gaseous Zr(NHMe)(NMe2)3⁻, doublet, anion of: tris(dimethylamido)(methylamido)zirconium
functional: ωB97X-D3(BJ)
remark: the ion is at best metastable
Hirshfeld charge on the Zr atom: 0.49 e
Hirshfeld charge on the methylamido ligand: -0.32 e
least positive Hirshfeld charge on one dimethylamido ligand: -0.41 e
most positive Hirshfeld charge on one dimethylamido ligand: -0.36 e
Hirshfeld spin population on the Zr atom: 0.75
Hirshfeld spin population on the methylamido ligand: 0.04